First-principles data

crystal  symmetry  theory  energy of formation [eV/atom]  lab value
BaPtAuSn2  P4/nmm, tetragonal  r2SCAN  -0.8  -
FeSi8As7S8  P1, triclinic  r²SCAN+rVV10  -0.3  -
YMgGa  P-62m, hexagonal  r2SCAN  -0.6  -
Cu2ZnSnTe3Se  P1, triclinic  HSE06  -0.4  -
La4TiN5  I4  r2SCAN  -1.5  -
In8As7PS32  I-4, tetragonal  HSEsol  -0.3  -
ordered In0.125Ga1.875MoO6  Fmm2, orthorhombic  r²SCANh  -2.0  -
Sr2CuF6  Cmce, orthorhombic  r²SCAN+U  -3.5  -
TaFeIr2  P4/mmm, tetragonal  r2SCAN  -0.5  -
ordered MgSc0.125Al1.875GeN4  I-4, tetragonal  r²SCANh  -1.2  -
MoAl2  C2/c, monoclinic  r2SCAN  -0.2  -
wurtzite magnesium selenide  -  r2SCAN  -1.5  MgSe (phase not stated): formation enthalpy = -272.9 kJ/mol
Co2PdTa4Se12  C2/m  r²SCAN+rVV10  -0.8  -
Sr16ScRh7Ta8O48  I4/m, tetragonal  r²SCANh  -2.9  -
CuHg2GaS4  I-4  r²SCAN+rVV10  -0.5  -
thallium tantalum selenide  I-43m, cubic  r2SCAN  -0.7  -